monoclinic PtSn₂VS₈ (space group P2/m, monoclinic), -2.4% axial strain in the [100] direction by OFR2 → net magnetization 0.08 μB per atom